Compound, Symmetry, Method, Lowest optical phonon at the zone centre (negative if imaginary) [cm⁻¹]
tetragonal BaCa₂Mg, P4mm, PET-OMat-S (machine-learned potential), 69.38